At the DFT (r2SCAN) level, In2SnSr5 [I4/mcm] shows a V_zz(In) of -8.37 ×10²¹ V/m², an EFG asymmetry parameter η at the In site of 0.33, an In NQCC (absolute value) of 156 MHz, a frequency of the uppermost In NQR line of 25.8 MHz, a V_zz(Sn) of -0.63 ×10²¹ V/m² and an EFG asymmetry parameter η at the Sn site of 0.00.

According to r²SCAN+rVV10, Au2Cl8Zn [C2/c] has a V_zz(Zn) of 0.36 ×10²¹ V/m², an EFG asymmetry parameter η at the Zn site of 0.19, a Zn NQCC (absolute value) of 1.06 MHz and a frequency of the uppermost Zn NQR line of 0.315 MHz.

At the DFT (r2SCAN) level, CLa2SnY [P4/mmm] shows a V_zz(La) of -33.9 ×10²¹ V/m², an EFG asymmetry parameter η at the La site of 0.02, a La NQCC (absolute value) of 169 MHz, a frequency of the uppermost La NQR line of 36.2 MHz, a V_zz(Y) of -26.0 ×10²¹ V/m² and an EFG asymmetry parameter η at the Y site of 0.00.

According to r²SCAN+rVV10, Cs4RaCl6 [R-3c] has a V_zz(Ra) of -1.22 ×10²¹ V/m², an EFG asymmetry parameter η at the Ra site of 0.00, a V_zz(Cl) of 0.71 ×10²¹ V/m², an EFG asymmetry parameter η at the Cl site of 0.89, a Cl NQCC (absolute value) of 1.41 MHz and a frequency of the uppermost Cl NQR line of 0.790 MHz.

At the DFT (r2SCAN) level, Ca4GeN4 [P21/c] shows a V_zz(Ge) of 3.67 ×10²¹ V/m², an EFG asymmetry parameter η at the Ge site of 0.80, a Ge NQCC (absolute value) of 17.4 MHz and a frequency of the uppermost Ge NQR line of 2.74 MHz.

According to DFT (r2SCAN), F8Pd2Sc [C2/m] has a V_zz(Sc) of -1.27 ×10²¹ V/m², an EFG asymmetry parameter η at the Sc site of 0.77, a Sc NQCC (absolute value) of 6.76 MHz and a frequency of the uppermost Sc NQR line of 1.36 MHz.

At the r²SCAN+U level, K2FeNpO6 [Fm-3m] shows a V_zz(K) of 0.005 ×10²¹ V/m², an EFG asymmetry parameter η at the K site of 0.00, a K NQCC (absolute value) of 0.0079 MHz, a frequency of the uppermost K NQR line of 0.004 MHz, a V_zz(Fe) of -0.062 ×10²¹ V/m² and an EFG asymmetry parameter η at the Fe site of 0.00.

According to DFT (r2SCAN), BaH10Sr4 [R-3m] has a V_zz(Ba) of -1.77 ×10²¹ V/m², an EFG asymmetry parameter η at the Ba site of 0.00, a Ba NQCC (absolute value) of 10.1 MHz and a frequency of the uppermost Ba NQR line of 5.04 MHz.

At the r²SCAN+rVV10 level, Bi4Ca3Zn2 [C2/m] shows a V_zz(Zn) of 2.14 ×10²¹ V/m², an EFG asymmetry parameter η at the Zn site of 0.11, a Zn NQCC (absolute value) of 6.33 MHz and a frequency of the uppermost Zn NQR line of 1.89 MHz.

At the r²SCAN+rVV10 level, NiNpRbS3 [P21/m] shows a V_zz(Rb) of -2.88 ×10²¹ V/m², an EFG asymmetry parameter η at the Rb site of 0.48, a Rb NQCC (absolute value) of 9.30 MHz, a frequency of the uppermost Rb NQR line of 4.83 MHz, a V_zz(Ni) of -5.06 ×10²¹ V/m² and an EFG asymmetry parameter η at the Ni site of 0.48.

At the DFT (r2SCAN) level, MnMoTa2 [Pmma] shows a V_zz(Mo) of 1.31 ×10²¹ V/m², an EFG asymmetry parameter η at the Mo site of 0.35, a Mo NQCC (absolute value) of 0.696 MHz, a frequency of the uppermost Mo NQR line of 0.204 MHz, a V_zz(Mn) of 1.45 ×10²¹ V/m² and an EFG asymmetry parameter η at the Mn site of 0.61.

At the DFT (r2SCAN) level, Co4SnTi3 [P4/mmm] shows a V_zz(Co) of 0.53 ×10²¹ V/m², an EFG asymmetry parameter η at the Co site of 0.38, a Co NQCC (absolute value) of 5.39 MHz, a frequency of the uppermost Co NQR line of 1.14 MHz, a V_zz(Sn) of 2.09 ×10²¹ V/m² and an EFG asymmetry parameter η at the Sn site of 0.00.

According to r²SCAN+rVV10, RbSSe3 [P-1] has a V_zz(Rb) of 2.28 ×10²¹ V/m², an EFG asymmetry parameter η at the Rb site of 0.46, a Rb NQCC (absolute value) of 7.35 MHz, a frequency of the uppermost Rb NQR line of 3.80 MHz, a V_zz(S) of 19.5 ×10²¹ V/m² and an EFG asymmetry parameter η at the S site of 0.80.

According to DFT (r2SCAN), Li2ScHfPd2In2 [P-4m2] has a V_zz(Li) of 0.03 ×10²¹ V/m², a V_zz(Sc) of 0.01 ×10²¹ V/m², a V_zz(Hf) of -0.59 ×10²¹ V/m², an EFG asymmetry parameter η at the Hf site of 0.00, a Hf NQCC (absolute value) of 48.2 MHz and a frequency of the uppermost Hf NQR line of 10.3 MHz.

At the DFT (r2SCAN) level, GaKO4Si [P31c] shows a V_zz(K) of -1.67 ×10²¹ V/m², an EFG asymmetry parameter η at the K site of 0.00, a K NQCC (absolute value) of 2.44 MHz, a frequency of the uppermost K NQR line of 1.22 MHz, a V_zz(Ga) of 1.98 ×10²¹ V/m² and an EFG asymmetry parameter η at the Ga site of 0.00.

According to DFT (r2SCAN), La2PdAl4Ge2 [I4/mmm] has a V_zz(Ge) of 1.46 ×10²¹ V/m², an EFG asymmetry parameter η at the Ge site of 0.00, a Ge NQCC (absolute value) of 6.90 MHz and a frequency of the uppermost Ge NQR line of 1.15 MHz.

At the r²SCAN+U+rVV10 level, Cl5Cu2Rb2 [Ima2] shows a V_zz(Rb) of -2.37 ×10²¹ V/m², an EFG asymmetry parameter η at the Rb site of 0.09, a Rb NQCC (absolute value) of 7.67 MHz and a frequency of the uppermost Rb NQR line of 3.84 MHz.

At the r²SCAN+rVV10 level, FHgK [P4/nmm] shows a V_zz(K) of 3.04 ×10²¹ V/m², an EFG asymmetry parameter η at the K site of 0.00, a K NQCC (absolute value) of 4.43 MHz, a frequency of the uppermost K NQR line of 2.22 MHz, a V_zz(F) of 1.29 ×10²¹ V/m² and an EFG asymmetry parameter η at the F site of 0.00.

According to r²SCAN+rVV10, BiPuRb2S4 [P2/m] has a V_zz(Bi) of 5.39 ×10²¹ V/m², an EFG asymmetry parameter η at the Bi site of 0.78, a Bi NQCC (absolute value) of 55.0 MHz and a frequency of the uppermost Bi NQR line of 8.70 MHz.

At the DFT (r2SCAN) level, Mg7Ga [P-6m2] shows a V_zz(Ga) of 0.21 ×10²¹ V/m², an EFG asymmetry parameter η at the Ga site of 0.00, a Ga NQCC (absolute value) of 0.885 MHz and a frequency of the uppermost Ga NQR line of 0.442 MHz.

According to DFT (r2SCAN), strontium hexafluorozirconate (SrZrF6) [Fm-3m] has a V_zz(Sr) of 0.00 ×10²¹ V/m², a V_zz(Zr) of 0.00 ×10²¹ V/m², a V_zz(F) of 3.51 ×10²¹ V/m² and an EFG asymmetry parameter η at the F site of 0.00.

At the DFT (r2SCAN) level, Ta3Mn8Zn [P3m1] shows a V_zz(Zn) of 1.42 ×10²¹ V/m², an EFG asymmetry parameter η at the Zn site of 0.71, a Zn NQCC (absolute value) of 4.20 MHz and a frequency of the uppermost Zn NQR line of 1.17 MHz.

According to r²SCAN+rVV10, AgCaSbTe3 [P21/m] has a V_zz(Sb) of -6.37 ×10²¹ V/m², an EFG asymmetry parameter η at the Sb site of 0.39, a Sb NQCC (absolute value) of 83.6 MHz and a frequency of the uppermost Sb NQR line of 24.4 MHz.

According to DFT (r2SCAN), B2Ba2MgS6 [C2/m] has a V_zz(Ba) of 5.95 ×10²¹ V/m², an EFG asymmetry parameter η at the Ba site of 0.14, a Ba NQCC (absolute value) of 33.9 MHz, a frequency of the uppermost Ba NQR line of 17.0 MHz, a V_zz(Mg) of 2.02 ×10²¹ V/m² and an EFG asymmetry parameter η at the Mg site of 0.26.